DFT results

[RPBE] rhombohedral cadmium(II) chloride (#166) (remark: it relaxed far from the starting structure; without LO-TO splitting): highest zone-center phonon = 196 cm-1